## α-Al2O3 (R-3c), N on O's site, charge -1, no free-carrier scattering, averaged over directions
r2SCAN + T-matrix and Boltzmann transport results
remark: this method missed its lab check on dopants that give free carriers; the defect's scattering is probably a little low
critical defect concentration for a 10% drop in κL at 300 K: 3.5e+20 cm⁻³

## RuSn2 (I4/mcm), r2SCAN structure
DFT-PBEsol results
ballistic conductance per unit area across the (001) plane: 0.612 ×10¹⁵ S/m²
ballistic conductance per unit area across the (100) plane: 0.761 ×10¹⁵ S/m²
ballistic conductance per unit area across the (110) plane: 0.714 ×10¹⁵ S/m²
ballistic conductance per unit area across the (101) plane: 0.683 ×10¹⁵ S/m²
ballistic conductance per unit area across the (111) plane: 0.684 ×10¹⁵ S/m²

## Si-N bond breaking by acid hydrolysis (H3O⁺ in water, Si3N4 cluster model Si(NH2)(OH)2-NHSiH3), 3 additional explicit H₂O, etchant at 1 mol L⁻¹, associative reaction path
PBE0-D3(BJ)/SMD//B3LYP-D4 results
remark: this method missed its lab check; ωB97M-V's Si-N barriers are far below those from measured etch rates
activation free energy at 25 °C (largest rise from the reactants or any earlier minimum): 25.7 kJ mol⁻¹
common logarithm of the transition-state theory (TST) rate per bond per second in 1 molar etchant at 25 °C: 8.3

## SiO2 (P3121), α-quartz structure, in compression along [10-10], other stresses relaxed
RPBE results
remark: not checked against measurements
compressive σ_ideal (Cauchy stress, first peak): 23.1 GPa
compressive engineering strain at peak stress: 24 %

## cyclo-C(CC)CHCHC(CH2)CHCH adsorbed on Ru(0001)
RPBE//rev-vdW-DF2 results
remark: the same calculation in rev-vdW-DF2 missed its lab check
formation energy (reference species: CH4(g), H2(g)): 11.43 eV

## 4H-SiC (P63mc), Na at the Si position, site 2a, first coordination shell 4 × C, average site–C distance 1.88 Å
DFT-HSE06 results
zero-phonon line for electron capture in charge state 0: 1.69 eV
Franck–Condon relaxation energy on electron trapping by the 0 charge state: 0.35 eV
mean phonon energy Eph for capture of an electron by the 0 charge state: 77 meV
lower bound on the Huang–Rhys factor S for electron capture in charge state 0: 4.5
classical barrier for electron capture by multiphonon emission at a center of charge 0: 1.31 eV
peak emission energy Eem for electron capture at charge 0 (if radiative): 1.35 eV

## gaseous YCl3(NH3)⁻, doublet, anion of: amminetrichloroyttrium
ωB97X-D3(BJ) results
minimum center–ligand bond length r(Y–Cl): 2.523 angstrom
longest Y–Cl distance from the central atom to a ligand: 2.544 angstrom
R_Y–N: 2.507 angstrom
min ∠Cl-Y-Cl: 106 °
widest Cl–Y–Cl angle: 118 °
smallest ∠(Cl–Y–N): 79 °

## gas-phase reaction GaMe2Et → GaMeEt + Me
r2SCAN-D4//PBE0-D3(BJ) results
remark: not checked against measurements
BDE_298: 291.4 kJ mol⁻¹

## a free-standing (112) film of 8 cation layers cut from tetragonal (P42/nmc) ZrO2, indexed on a 3.6 × 3.6 × 5.2 Å cell, with 3 × (O added as a peroxide) on each face per 37 Å² cell
r2SCAN+rVV10 results
remark: not checked against measurements; the k-mesh can miss a band edge
average bulk-based EA of the two surfaces: 4.13 eV

## tetragonal (P42/nmc) Hf0.5Zr0.5O2 with La on 3.12% of the cation sites, Al on 3.12% of the cation sites and compensating vacancies on 1.56% of the O sites, stress-free, one quasi-random Hf15Zr15LaAlO63 cell
DFT-PBEsol results
remark: the same calculation in r2SCAN+rVV10 missed its lab check; the tetragonal cell is distorted, and is tetragonal only on average; the cell is held, and may deform if free
εr^S (static, mean): 32.6
smallest principal component of the clamped static dielectric tensor: 27.1
intermediate principal low-frequency dielectric constant at constant strain, ionic plus electronic: 30.4
largest principal static εr at constant strain: 40.1

## amorphous In-Ga-Zn oxide (In:Ga:Zn = 5:1:6), O atom (bonded to 2 In and 1 Zn at 1.92 to 2.12 Å), defect-free, quenched sample 3
LAK on r2SCAN geometries results
remark: such values missed their lab check; a learned potential made the glass
oxygen-17 quadrupolar coupling C_Q: -5.26 MHz

## the aqueous cleavage of the Si-Si bond of SiH(OSiH3)(SiH3)-SiH3 (a cluster model of silicon's native oxide) by OH⁻, 3 further explicit waters, etchant at 1 mol/L, associative path
ωB97M-V/SMD//B3LYP-D4 results
remark: this method missed its lab check; in ωB97M-V/SMD it lies below a neighboring minimum, so is no barrier from that side
Gibbs free energy of the first transition state (Si-O bond formation and H transfer) relative to the separated reactants at 25 °C: 33.1 kJ mol⁻¹

## substitutional Al_Hf defect at the (110) 180° domain wall of Pca2_1 Hf0.5Zr0.5O2, with the tetragonal pattern reversed and the polar layers in register, cations ordered in planes that alternate along c, charge -1, defect at (0, 0, 0) of the non-polar parent's cell, one defect per 74 Å² of wall, wall moving with oxygen crossing the cation plane
r2SCAN on r2SCAN+rVV10 geometries results
remark: not checked against measurements; depends on the cell's width; uncorrected for its images' field, which can attract the wall
energy barrier for the domain wall to step through the defect in the easier direction: 0.284 eV
activation energy for the domain wall to step through the defect (harder direction): 0.458 eV
overall barrier to wall passage through the defect, lower-barrier direction: 0.437 eV
Ea for domain-wall motion past the defect (overall, hard direction): 0.458 eV

## wurtzite ZnO with Sc on 4.17% of the cation sites and compensating vacancies on 2.08% of the cation sites, stress-free, one quasi-random Zn45Sc2O48 cell, uniform polarization reversal through the layered hexagonal structure
DFT (LDA) results
remark: the same calculation in r2SCAN+rVV10 missed its lab check; real films switch at far lower fields
theoretical intrinsic coercivity from the steepest slope of the polarization-reversal path, forward: 14.7 MV/cm
theoretical intrinsic coercivity from the steepest slope of the polarization-reversal path, backward: 15.5 MV/cm

## wurtzite ZnO (P63mc), Ce on Zn's site, with the pure elements as reservoirs
DFT-HSE06 results
remark: a hybrid suits this metal reservoir poorly; not checked against measurements
formation energy with the Fermi level at midgap: -5.05 eV
energetically most favorable charge state, Fermi level halfway between VBM and CBM: 2 e
defect formation energy at the valence band maximum (q = +2): -7.59 eV
defect formation energy at the valence band maximum (q = +1): -6.22 eV

## clean m-HfO2(001), etch step *HfCl + HCl(g) → *HfCl-Cl + H (on 1 O) (HCl splitting its H-Cl bond; once the site has reacted with 1 HCl), 1.06 nm² supercell
r2SCAN+rVV10 results
remark: not checked against measurements; other bonds change too; the surface is metastable, as it has a lower form
E(lowest product found) − E(separated reactants) for the same dissociation (product bonding may differ from the equation): -1.53 eV